Calculated properties

Task: estimate the HSE06 hybrid DFT result for the Ti_Hf-La_Zr associate in HZO [No. 7] (polar orthorhombic phase, Hf and Zr in alternate (001) planes, charge -2, spin 1/2, about C1 symmetry, nucleus: Hf with 7 O at 2.05 to 2.27 Å, 3.56 Å from the atom with the most spin) (remark: hardly checked against measurements for such a metal; the isotropic part lacks core polarization).
Answer: ¹⁷⁷Hf HFC principal value Aii (lowest in magnitude) 5.13 MHz, principal component of A(¹⁷⁷Hf) with the second-largest magnitude 5.28 MHz and largest-magnitude principal value of the ¹⁷⁷Hf hyperfine tensor 6.26 MHz

Task: estimate the HSE06 hybrid DFT result for N on O's site next to Si on Hf's site in HfSiO4 [I41/amd] (charge -2, spin 1/2, about C1 symmetry, nucleus: Hf with 7 O at 2.12 to 2.29 Å and 1 N at 2.15 Å, 3.05 Å from the atom with the most spin) (remark: the isotropic part lacks core polarization).
Answer: ¹⁷⁷Hf HFC principal value Aii (lowest in magnitude) 7.44 MHz, principal component of A(¹⁷⁷Hf) with the second-largest magnitude 7.99 MHz and largest-magnitude principal value of the ¹⁷⁷Hf hyperfine tensor 8.35 MHz

Q: What does HSE06 hybrid DFT give for the Ta_Hf-Sr_Hf associate in monoclinic hafnia [No. 14] (charge 0, spin 1/2, about C1 symmetry, nucleus: Hf with 7 O at 1.97 to 2.41 Å, 2.09 Å from the atom with the most spin) (remark: the isotropic part lacks core polarization)?
A: The ¹⁷⁷Hf HFC principal value Aii (lowest in magnitude) is -22.2 MHz, the principal component of A(¹⁷⁷Hf) with the second-largest magnitude is -23.8 MHz and the largest-magnitude principal value of the ¹⁷⁷Hf hyperfine tensor is -26.0 MHz.

Q: What does HSE06 hybrid DFT give for the Hf_Si-C_Si associate in beta-silicon nitride [No. 176] (charge -1, spin 1/2, about Cs symmetry, nucleus: Hf with 5 N at 2.01 to 2.30 Å, part of the defect, 2.97 Å from the atom with the most spin) (remark: the isotropic part lacks core polarization)?
A: The ¹⁷⁷Hf HFC principal value Aii (lowest in magnitude) is 50.4 MHz, the principal component of A(¹⁷⁷Hf) with the second-largest magnitude is 52.3 MHz and the largest-magnitude principal value of the ¹⁷⁷Hf hyperfine tensor is 53.4 MHz.

Task: estimate the HSE06 hybrid DFT result for Hf on Si's site next to S on O's site in α-quartz SiO2 [P3221] (charge +3, spin 1/2, about C1 symmetry, nucleus: Hf with 6 O at 1.89 to 2.56 Å, part of the defect, 3.84 Å from the atom with the most spin) (remark: the isotropic part lacks core polarization).
Answer: ¹⁷⁷Hf HFC principal value Aii (lowest in magnitude) -0.52 MHz, principal component of A(¹⁷⁷Hf) with the second-largest magnitude -0.96 MHz and largest-magnitude principal value of the ¹⁷⁷Hf hyperfine tensor -1.21 MHz

Q: What does HSE06 hybrid DFT give for the Zr_Y-Hf_Y associate in cubic yttria (charge +1, spin 1/2, on the Y site with 6 O at a mean 2.28 Å and the Y site with 6 O at a mean 2.28 Å, about C1 symmetry, nucleus: Hf with 6 O at 2.09 to 2.13 Å, part of the defect, 4.04 Å from the atom with the most spin) (remark: hardly checked against measurements for such a metal; the isotropic part lacks core polarization)?
A: The ¹⁷⁷Hf HFC principal value Aii (lowest in magnitude) is 16.7 MHz, the principal component of A(¹⁷⁷Hf) with the second-largest magnitude is 16.9 MHz and the largest-magnitude principal value of the ¹⁷⁷Hf hyperfine tensor is 17.6 MHz.

Task: estimate the HSE06 hybrid DFT result for Hf on Ge's site in α-quartz GeO2 [P3121] (charge +1, spin 1/2, about C1 symmetry, nucleus: Hf with 4 O at 1.90 to 2.11 Å, part of the defect, 2.11 Å from the atom with the most spin) (remark: the isotropic part lacks core polarization).
Answer: ¹⁷⁷Hf HFC principal value Aii (lowest in magnitude) -26.9 MHz, principal component of A(¹⁷⁷Hf) with the second-largest magnitude -28.9 MHz and largest-magnitude principal value of the ¹⁷⁷Hf hyperfine tensor -31.4 MHz